Q: What does r2SCAN+rVV10 give for the reaction HCl(g) → HCl(surface, split or whole) on surface formed by adsorbing HCl on bare AlN(10-10) at an areal density of 6.5 nm⁻² (surface unit cell of 0.93 nm²) (remark: not checked against measurements)?
A: The average reaction energy from zero to this coverage is -3.25 eV and the average reaction energy from 4.3 per nm² to this coverage is -2.60 eV.

Task: estimate the HSE06//r2SCAN+rVV10 result for the reaction OH(surface) + 1/2 Br2(g) → Br(surface) + 1/2 O2(g) + 1/2 H2(g) on hydroxylated (0001) surface of α-Al₂O₃ (15.3 bridging OH per nm²) after OH-to-Br exchange of 10.2 per nm² (surface unit cell of 1.37 nm²) (remark: not checked against measurements; a rebuilt layer, which a real surface needn't reach).
Answer: average reaction energy from zero to this coverage 2.51 eV

Task: estimate the r2SCAN+rVV10 result for the reaction H(g) → H(surface) on Al(111) + 14.5 H/nm² (adsorbed on the bare surface) (surface unit cell of 0.83 nm²) (remark: this method missed its lab check; a rebuilt layer, which a real surface needn't reach).
Answer: average reaction energy from zero to this coverage -2.26 eV

Q: What does rev-vdW-DF2//r2SCAN+rVV10 give for the reaction F(g) → F(surface) on monolayer MoS2, after adsorbing 11.5 F per nm² (1.40 nm² cell) (remark: not checked against measurements; a rebuilt layer, which a real surface needn't reach; its electronic state is in doubt)?
A: The average reaction energy from zero to this coverage is -3.06 eV.

Task: estimate the rev-vdW-DF2//r2SCAN+rVV10 result for the reaction Cl(surface) + 1/2 F2(g) → F(surface) + 1/2 Cl2(g) on Si₀.₅Ge₀.₅(100)-(2×1) with one Cl per dimer atom, after F substitution of 3.3 Cl per nm² (surface unit cell of 1.23 nm²) (remark: r2SCAN+rVV10 missed its lab check on metals; one random arrangement of the alloy).
Answer: average reaction energy from zero to this coverage -1.98 eV

Q: What does r2SCAN+rVV10 give for the reaction 2 N(surface) + 3/2 O2(g) → 3 O(surface) + N2(g) on rearranged form of bare β-Si3N4(0001), after replacing 2 N by 3 O at 2.0 places per nm² (1.50 nm² cell) (remark: not checked against measurements; a rebuilt layer, which a real surface needn't reach; its edge-sharing tetrahedra may be unusually reactive)?
A: The average reaction energy from zero to this coverage is -11.25 eV.

Task: estimate the r2SCAN+rVV10 result for the reaction HCl(g) → HCl(surface, split or whole) on (2×1)-reconstructed Si(100) carrying one H on every dimer atom and 3.4 adsorbed HCl/nm² (surface unit cell of 1.18 nm²) (remark: this method missed its lab check on metals; a rebuilt layer, which a real surface needn't reach).
Answer: average reaction energy from zero to this coverage -0.96 eV and average reaction energy from 2.5 per nm² to this coverage -0.86 eV

Q: What does rev-vdW-DF2//r2SCAN+rVV10 give for the reaction O(surface) + F2(g) → 2 F(surface) + 1/2 O2(g) on m-HfO₂(-111), clean before modification, with 6.9 O nm⁻² converted to 2 F each (surface unit cell of 1.31 nm²) (remark: not checked against measurements)?
A: The average reaction energy from zero to this coverage is -4.64 eV.

Task: estimate the rev-vdW-DF2//r2SCAN+rVV10 result for the reaction OH(surface) + HCl(g) → Cl(surface) + H2O(g) on hydroxyl-terminated monoclinic-phase ZrO₂(-111) carrying 4.5 bridging OH groups per nm², after 1.5 OH groups per nm² were each replaced by one Cl (surface unit cell of 1.33 nm²) (remark: not checked against measurements).
Answer: average reaction energy from zero to this coverage -0.56 eV and average reaction energy from 0.8 per nm² to this coverage -0.54 eV

Q: What does rev-vdW-DF2//r2SCAN+rVV10 give for the reaction HBr(g) → Br(surface) + 1/2 H2(g) on initially bare NiSi(010), in the setting Pnma, whose b is the shortest axis, after adsorbing 0.9 Br per nm² (1.13 nm² cell) (remark: not checked against measurements; the starting surface has a lower form)?
A: The average reaction energy from zero to this coverage is -1.55 eV.

Q: What does RPBE//r2SCAN+rVV10 give for the reaction OH(surface) + HF(g) → F(surface) + H2O(g) on α-quartz SiO₂(0001) with a geminal silanol density of 9.7 nm⁻², after 0.7 nm⁻² of surface OH was swapped for F (surface unit cell of 1.44 nm²) (remark: not checked against measurements)?
A: The average reaction energy from zero to this coverage is -0.20 eV.

Q: What does r2SCAN+rVV10 give for the reaction 1/2 F2(g) → F(surface) on Ru(0001) + 4.0 F/nm² (adsorbed on the bare surface) (surface unit cell of 0.76 nm²) (remark: this method missed its lab check)?
A: The average reaction energy from zero to this coverage is -3.35 eV and the average reaction energy from 1.3 per nm² to this coverage is -3.35 eV.

Q: What does rev-vdW-DF2//r2SCAN+rVV10 give for the reaction Cl(g) → Cl(surface) on Mo(100) + 2.5 Cl/nm² (adsorbed on the bare surface) (surface unit cell of 0.79 nm²) (remark: r2SCAN+rVV10 missed its lab check; r2SCAN+rVV10's magnetism here may be an artefact)?
A: The average reaction energy from zero to this coverage is -4.60 eV.

Q: What does rev-vdW-DF2//r2SCAN+rVV10 give for the reaction N(g) → N(surface) on Ir(111) + 7.9 N/nm² (adsorbed on the bare surface) (surface unit cell of 0.76 nm²) (remark: r2SCAN+rVV10 missed its lab check)?
A: The average reaction energy from zero to this coverage is -4.98 eV.

Q: What does rev-vdW-DF2//r2SCAN+rVV10 give for the reaction H2O(g) → O(surface) + H2(g) on Cu(110) + 11.2 O/nm² (adsorbed on the bare surface) (surface unit cell of 0.72 nm²) (remark: r2SCAN+rVV10 missed its lab check; a rebuilt layer, which a real surface needn't reach; r2SCAN+rVV10's magnetism here may be an artefact)?
A: The average reaction energy from zero to this coverage is 0.74 eV.

Task: estimate the RPBE//r2SCAN+rVV10 result for the reaction OH(surface) + 1/2 Cl2(g) → Cl(surface) + 1/2 O2(g) + 1/2 H2(g) on GaN (0001) face bearing H₂O on one in four first-layer Ga atoms and OH on all the others, once Cl has displaced 2.9 OH/nm² (surface unit cell of 1.05 nm²) (remark: not checked against measurements; the polar slab has an unscreened field; the starting surface has a lower form).
Answer: average reaction energy from zero to this coverage 1.06 eV

Task: estimate the rev-vdW-DF2//r2SCAN+rVV10 result for the reaction OH(surface) + HCl(g) → Cl(surface) + H2O(g) on hydroxylated anatase TiO₂(001) surface bearing 4.7 terminal OH/nm², after 0.8 OH/nm² were substituted by Cl (surface unit cell of 1.28 nm²) (remark: not checked against measurements; a rebuilt layer, which a real surface needn't reach).
Answer: average reaction energy from zero to this coverage -0.08 eV

Task: estimate the RPBE//r2SCAN+rVV10 result for the reaction N(surface) + 3 HF(g) → 3 F(surface) + NH3(g) on TiN(100), starting from the clean surface, with 1.4 N per nm² each exchanged for 3 F (surface unit cell of 0.71 nm²) (remark: not checked against measurements).
Answer: average reaction energy from zero to this coverage -2.68 eV

Task: estimate the r2SCAN+rVV10 result for the reaction S(g) → S(surface) on Ni(111) + 9.6 S/nm² (adsorbed on the bare surface) (surface unit cell of 0.62 nm²) (remark: this method missed its lab check; a rebuilt layer, which a real surface needn't reach; its electronic state is in doubt).
Answer: average reaction energy from zero to this coverage -4.71 eV

Q: What does r2SCAN+rVV10 give for the reaction O(surface) + 1/2 S2(g) → S(surface) + 1/2 O2(g) on initially bare wurtzite ZnO(10-10), after replacing 6.0 O per nm² by S (1.34 nm² cell) (remark: not checked against measurements)?
A: The average reaction energy from zero to this coverage is 0.71 eV.

Task: estimate the rev-vdW-DF2//r2SCAN+rVV10 result for the reaction F(g) → F(surface) on W(110) + 7.1 F/nm² (adsorbed on the bare surface) (surface unit cell of 0.85 nm²) (remark: r2SCAN+rVV10 missed its lab check).
Answer: average reaction energy from zero to this coverage -5.14 eV

Q: What does rev-vdW-DF2//r2SCAN+rVV10 give for the reaction O(surface) + F2(g) → 2 F(surface) + 1/2 O2(g) on fluorinated MgO(111), with 13.1 bridging F per nm², after replacing 3.3 O per nm² by 2 F each (0.92 nm² cell) (remark: not checked against measurements; a rebuilt layer, which a real surface needn't reach)?
A: The average reaction energy from zero to this coverage is -4.34 eV.

Task: estimate the HSE06//r2SCAN+rVV10 result for the reaction O(g) → O(surface) on initially bare Ge(100), with buckled dimers (p(2×2)), after adsorbing 18.8 O per nm² (1.28 nm² cell) (remark: r2SCAN+rVV10 missed its lab check on metals; a rebuilt layer, which a real surface needn't reach).
Answer: average reaction energy from zero to this coverage -5.29 eV

Q: What does HSE06//r2SCAN+rVV10 give for the reaction HF(g) → HF(surface, split or whole) on rearranged form of bare β-Ga2O3(010), after adsorbing 2.9 HF per nm² (1.37 nm² cell) (remark: not checked against measurements; a rebuilt layer, which a real surface needn't reach)?
A: The average reaction energy from zero to this coverage is -2.00 eV and the average reaction energy from 0.7 per nm² to this coverage is -1.92 eV.